{"compound": "Cd3STe2", "space_group": "P-3m1", "system": "on the lattice of Ca3STe2", "method": "vdW-DF-cx", "DOS within ~0.2 eV of EF [states/eV per atom]": 0.402}
{"compound": "Ti2S", "space_group": "P6_3/mmc, no. 194", "system": "in the Zr2S lattice", "method": "HSE06", "DOS within ~0.2 eV of EF [states/eV per atom]": 0.593}
{"compound": "NbNiSi2", "space_group": "P4/nmm, no. 129", "method": "r²SCAN", "DOS within ~0.2 eV of EF [states/eV per atom]": 0.396, "spin polarisation in the vicinity of the Fermi level [%]": -23.78, "largest atomic spin magnetic moment [Bohr magnetons]": 0.434}
{"compound": "RuTi2", "space_group": "I4/mmm", "method": "TPSS", "DOS within ~0.2 eV of EF [states/eV per atom]": 1.018, "Fermi-surface average of vF [10⁵ m/s]": 2.921}
{"compound": "TiAuAl", "space_group": "P-6m2, no. 187", "method": "LDA", "DOS within ~0.2 eV of EF [states/eV per atom]": 0.821, "Fermi-surface average of vF [10⁵ m/s]": 2.954}
{"compound": "PtIrNi2Si2", "space_group": "P3m1, no. 156", "method": "PBEsol", "DOS within ~0.2 eV of EF [states/eV per atom]": 0.398, "GH [GPa]": 53.52, "Young's modulus E in the Hill approximation [GPa]": 146.5, "elastic constant C11 [GPa]": 338.5, "elastic constant C12 [GPa]": 205.2, "elastic constant C13 [GPa]": 157.8}
{"compound": "CdPbAs2", "space_group": "P-4m2", "method": "r²SCAN", "DOS within ~0.2 eV of EF [states/eV per atom]": 0.121}
{"compound": "Zn2SnPbSb4", "space_group": "I-4", "system": "at 6 GPa", "method": "optPBE-vdW", "DOS within ~0.2 eV of EF [states/eV per atom]": 0.077}
{"compound": "eta-Ti3N2", "system": "at 15 GPa", "method": "LDA", "DOS within ~0.2 eV of EF [states/eV per atom]": 0.487}
{"compound": "α-SnO", "method": "LDA", "DOS within ~0.2 eV of EF [states/eV per atom]": 0.075}
{"compound": "VAu7", "space_group": "Fm-3m, no. 225", "method": "PBEsol+SOC", "DOS within ~0.2 eV of EF [states/eV per atom]": 0.703, "largest atomic spin magnetic moment [Bohr magnetons]": 2.490, "magnitude of the largest atomic orbital magnetic moment [Bohr magnetons]": 0.029}
{"compound": "V6PtMg", "space_group": "Pm-3, no. 200", "method": "r²SCAN", "remark": "doubtful: the average over energy may be far from the value at the Fermi level itself, and can even change the other way", "DOS within ~0.2 eV of EF [states/eV per atom]": 1.124}